{"compound": "TlNiInF6", "space_group": "P312", "method": "optB88-vdW", "formation energy [eV per atom]": -2.33}
{"compound": "Sn7C2Si5", "space_group": "R3m", "method": "PBEsol", "formation energy [eV per atom]": 0.46}
{"compound": "TaW7", "space_group": "Immm", "method": "PET-MAD-S 1.6 (machine-learned potential)", "formation energy [eV per atom]": -0.04}
{"compound": "ordered ScSbS1.5Te1.5", "space_group": "P2/m", "method": "optB88-vdW", "remark": "doubtful: it includes the strain energy of another functional's geometry", "formation energy [eV per atom]": -0.97}
{"compound": "TiSeTe", "space_group": "P2_1/m", "method": "HSE06+D3(BJ)", "remark": "doubtful: it includes the strain energy of another functional's geometry", "formation energy [eV per atom]": -1.03}
{"compound": "ordered Mg0.5Zn0.5Se", "space_group": "P3m1", "method": "r²SCAN", "formation energy [eV per atom]": -1.14}
{"compound": "C13H17I2N5O2Pt", "space_group": "P-1", "method": "HSE06+D3(BJ)", "formation energy [eV per atom]": -0.19}
{"compound": "ordered In0.375Ga0.5Al0.125P", "space_group": "Pm", "method": "PBEsol", "formation energy [eV per atom]": -0.32}
{"compound": "zirconium molybdenum nitride (Zr4MoN5)", "space_group": "R-3m", "method": "r²SCAN+rVV10", "remark": "doubtful: it includes the strain energy of another functional's geometry", "formation energy [eV per atom]": -1.71}
{"compound": "nickel boride (Ni5B2)", "space_group": "Cmmm", "system": "FM state", "method": "SCAN", "remark": "doubtful: it includes the strain energy of another functional's geometry", "formation energy [eV per atom]": -0.10}
{"compound": "Ba2ScBiSn2O9", "space_group": "Cmmm", "method": "LDA", "remark": "doubtful: it includes the strain energy of another functional's geometry", "formation energy [eV per atom]": -2.53}
{"compound": "TaW2Sn", "space_group": "Ama2", "method": "vdW-DF-cx", "remark": "doubtful: it includes the strain energy of another functional's geometry", "formation energy [eV per atom]": 0.18}
{"compound": "W-Ir-Co compound WIr2Co", "space_group": "Amm2", "method": "r²SCAN", "formation energy [eV per atom]": -0.24}
{"compound": "CsLaSeTe", "space_group": "R3m", "method": "HSE06", "formation energy [eV per atom]": -1.85}
{"compound": "Sc6TeO4", "space_group": "C2/m", "method": "HSE06", "formation energy [eV per atom]": -2.18}
{"compound": "cubic perovskite VSrO3", "method": "RPA@r²SCAN", "formation energy [eV per atom]": -2.95}
{"compound": "Cr3Hf4C2N5", "space_group": "R3m", "method": "rMS-RPBEl", "remark": "doubtful: it includes the strain energy of another functional's geometry", "formation energy [eV per atom]": -0.91}
{"compound": "iron iridium gallium silicide (Fe4Ir2GaSi)", "space_group": "P-4m2", "method": "PET-OMat-S (machine-learned potential)", "formation energy [eV per atom]": -0.27}
{"compound": "AuCu2Li", "space_group": "I-4m2", "method": "r²SCAN+SOC", "formation energy [eV per atom]": -0.20}
{"compound": "Rh-Co compound Rh5Co7", "space_group": "P3m1", "method": "MACE-MPA-0 (machine-learned potential)", "formation energy [eV per atom]": 0.06}
{"compound": "Mn-Co-Pd-Ni compound MnCo3Pd2Ni2", "space_group": "P-4m2", "method": "PET-OMat-S (machine-learned potential)", "formation energy [eV per atom]": 0.00}
{"compound": "titanium niobium nitride (TiNbN)", "space_group": "P4/nmm", "method": "vdW-DF-cx", "formation energy [eV per atom]": -1.41}
{"compound": "rubidium zinc bromide (RbZn2Br5)", "space_group": "C2", "method": "SOGGA", "formation energy [eV per atom]": -1.20}
{"compound": "Ta-Mn-Al compound Ta2Mn3Al", "space_group": "P4/mmm", "method": "PET-OMat-S (machine-learned potential)", "formation energy [eV per atom]": -0.27}